Calculated properties

DD-r2SCAN gives vanadium at an interstitial site in zinc-blende Si₀.₅Ge₀.₅ (an ordered alloy, net spin 3 μB at charge +2 and 4 μB at charge +1) a ΔQ (+2/+1) of 0.47 amu^½ Å and a largest atomic displacement between the +2 and +1 charge states of 0.01 Å.
optB88-vdW//rev-vdW-DF2 predicts that Cl loss from adsorbed SiH₂Cl₂ to give SiH₂Cl* and Cl* on Co/Si-terminated CoSi(100) with 20.5 atoms/nm² of predeposited Co (1.17 nm² cell) (remark: the same calculation in rev-vdW-DF2 missed its lab check on clean surfaces' barriers; an adsorbed state may be short-lived; the saddle is mainly another motion than the bond's breaking; further bonds break past the saddle) has an Ea of the reverse step, with the products adsorbed apart as the reference of 2.23 eV.
r2SCAN gives a vacancy of Si next to interstitial F in diamond cubic Si (Fd-3m) (in its lowest form at each charge) (remark: the spin is unsure) an acceptor level (0/1-) above Ev of 0.69 eV, a pressure coefficient of ε(0/-1) − EV of 18 meV/GPa and a pressure dependence of the (0/-1) level depth below EC, d(EC − ET)/dP of -35 meV/GPa.
r2SCAN+rVV10 predicts that a single ruthenium adatom on ruthenium (0001) with a quarter-monolayer carbon coverage (remark: this method missed its lab check on metal adatoms; the added element's arrangement is assumed; one such structure, met by chance) has an adsorption energy from the isolated gas-phase atom, surface-incorporated or rearranged configuration of -6.443 eV.